DFT results

Within PBEsol, a neutral vacant silicon site in Ni2 Pd1 Si2 (No. 127) (supercell size: 30 atoms) is found to have a DOS within ~0.4 eV of E_F of 0.312 states/eV per atom.
Within TM, Al1 Cu1 Ni1 Zr1 (No. 216) is found to have a DOS within ~0.4 eV of E_F of 0.470 states/eV per atom.
Within vdW-DF3-opt1, VTaNbC3 (P3m1) is found to have a DOS within ~0.4 eV of E_F of 0.427 states/eV per atom.
Within PBEsol, a neutral vacant mercury site in Ba2 Cu1 Hg1 O4 (No. 123) (supercell size: 32 atoms) is found to have a DOS within ~0.4 eV of E_F of 0.283 states/eV per atom.
Tin on the niobium site (site 1 of 3) in 4H-NbSe2 (substitution level 1/16) was studied in rev-vdW-DF2 (remark: doubtful: the cells may differ in a second way, such as a distortion that only some of them made, so their differences needn't come from the stated change), where its DOS within ~0.4 eV of E_F equals 0.694 states/eV per atom.
Within optB88-vdW, N4 Ta2 Ti1 Zr1 (No. 25) is found to have a DOS within ~0.4 eV of E_F of 0.379 states/eV per atom.
Chromium on the vanadium site (site 2 of 3) in Ni3 Ru1 Si5 V3 (No. 160) (substitution level 1/9) was studied in r2SCAN, where its DOS within ~0.4 eV of E_F equals 0.474 states/eV per atom, its spin polarisation near the Fermi level equals 17.01 %, its net magnetic moment of the simulation cell (spin only) equals 8.202 μ_B and its largest atomic spin magnetic moment equals 3.004 μ_B.
Within HSEsol, phosphorus on the carbon site in cubic Ti2C (P doping level: 12.5%) is found to have a DOS within ~0.4 eV of E_F of 0.350 states/eV per atom.
A neutral vacant lanthanum site in Ge3 Ir4 La2 Nb1 (No. 115) (supercell size: 30 atoms) was studied in N12, where its DOS within ~0.4 eV of E_F equals 0.653 states/eV per atom.
Tantalum on the chromium site in A15 Cr3Si (substitution level 1/24) was studied in r2SCAN, where its DOS within ~0.4 eV of E_F equals 0.636 states/eV per atom.
Within r2SCAN, CaLa3Pt2 (Pmc21) is found to have a DOS within ~0.4 eV of E_F of 0.923 states/eV per atom.
A neutral La-on-Ca antisite in CaLa2Te3 (P-3m1) (24-atom cell) was studied in HISS, where its DOS within ~0.4 eV of E_F equals 0.429 states/eV per atom.